Formula & Space group & Theory & Result \\
\hline
Sr3Al2Sn2 & Immm & DFT-r2SCAN & resistivity at 300 K with current parallel to a 49 μΩ·cm; 300 K resistivity in the b direction 63 μΩ·cm; ρc(300 K) 490 μΩ·cm \\
TiNb4Mn5 & P4/mmm & DFT-r2SCAN & resistivity at 300 K with current parallel to a 5.6 μΩ·cm; ρc(300 K) 7.1 μΩ·cm \\
hexagonal SrPt2Si & No. 180 & DFT-r2SCAN & resistivity at 300 K with current parallel to a 61 μΩ·cm; ρc(300 K) 66 μΩ·cm \\
tetragonal LaOs2Si2 & No. 139 & DFT-r2SCAN & resistivity at 300 K with current parallel to a 28 μΩ·cm; ρc(300 K) 11 μΩ·cm \\
tetragonal ScAu4 & No. 87 & DFT-r2SCAN & resistivity at 300 K with current parallel to a 11 μΩ·cm; ρc(300 K) 11 μΩ·cm \\
orthorhombic MgNiGe & No. 62 & DFT-r2SCAN & resistivity at 300 K with current parallel to a 32 μΩ·cm; 300 K resistivity in the b direction 13 μΩ·cm; ρc(300 K) 17 μΩ·cm \\
orthorhombic Ti3SiC & No. 63 & DFT-r2SCAN & resistivity at 300 K with current parallel to a 15 μΩ·cm; 300 K resistivity in the b direction 60 μΩ·cm; ρc(300 K) 42 μΩ·cm \\
orthorhombic GdTe3 (gadolinium tritelluride) & No. 63 & DFT-PBEsol & resistivity at 300 K with current parallel to a 9.0 μΩ·cm; 300 K resistivity in the b direction 980 μΩ·cm; ρc(300 K) 9.0 μΩ·cm \\
Ca2NiPt2 & Immm & DFT-r2SCAN & resistivity at 300 K with current parallel to a 13 μΩ·cm; 300 K resistivity in the b direction 12 μΩ·cm; ρc(300 K) 22 μΩ·cm \\
Ta3W & Immm & DFT-r2SCAN & resistivity at 300 K with current parallel to a 9.1 μΩ·cm; 300 K resistivity in the b direction 12 μΩ·cm; ρc(300 K) 17 μΩ·cm \\
tetragonal Pd5ZnSe & No. 123 & DFT-r2SCAN & resistivity at 300 K with current parallel to a 35 μΩ·cm; ρc(300 K) 22 μΩ·cm \\
hexagonal ThNiIn & No. 189 & DFT-r2SCAN & resistivity at 300 K with current parallel to a 70 μΩ·cm; ρc(300 K) 38 μΩ·cm \\
hexagonal Zr3Cu4Si2 & No. 189 & DFT-r2SCAN & resistivity at 300 K with current parallel to a 82 μΩ·cm; ρc(300 K) 66 μΩ·cm \\
trigonal La3MgIn2 & No. 164 & DFT-r2SCAN & resistivity at 300 K with current parallel to a 140 μΩ·cm; ρc(300 K) 140 μΩ·cm \\
trigonal Sc3As2S & No. 164 & DFT-r2SCAN & resistivity at 300 K with current parallel to a 19 μΩ·cm; ρc(300 K) 19 μΩ·cm \\
ZrCuGeAs & P4/nmm & DFT-r2SCAN & resistivity at 300 K with current parallel to a 13 μΩ·cm; ρc(300 K) 53 μΩ·cm \\
orthorhombic FeCoAl12 & No. 38 & DFT-r2SCAN & resistivity at 300 K with current parallel to a 28 μΩ·cm; 300 K resistivity in the b direction 51 μΩ·cm; ρc(300 K) 32 μΩ·cm \\
Hf2Zn & I4/mmm & PBEsol + spin-orbit coupling & resistivity at 300 K with current parallel to a 27 μΩ·cm; ρc(300 K) 55 μΩ·cm \\
W2CoB2 & Immm & DFT-r2SCAN & resistivity at 300 K with current parallel to a 18 μΩ·cm; 300 K resistivity in the b direction 14 μΩ·cm; ρc(300 K) 25 μΩ·cm \\
orthorhombic Sc3Cu4Ge2Si2 & No. 71 & DFT-r2SCAN & resistivity at 300 K with current parallel to a 12 μΩ·cm; 300 K resistivity in the b direction 15 μΩ·cm; ρc(300 K) 28 μΩ·cm \\
hexagonal WCo3 & No. 187 & DFT-PBEsol & resistivity at 300 K with current parallel to a 22 μΩ·cm; ρc(300 K) 140 μΩ·cm \\
Mg2Ni3Si & R-3m & DFT-r2SCAN & resistivity at 300 K with current parallel to a 24 μΩ·cm; ρc(300 K) 6.9 μΩ·cm \\
tetragonal Ir3Si & No. 140 & DFT-r2SCAN & resistivity at 300 K with current parallel to a 88 μΩ·cm; ρc(300 K) 65 μΩ·cm \\
tetragonal Ca2Pt3ZnSi4 & No. 115 & DFT-r2SCAN & resistivity at 300 K with current parallel to a 20 μΩ·cm; ρc(300 K) 41 μΩ·cm \\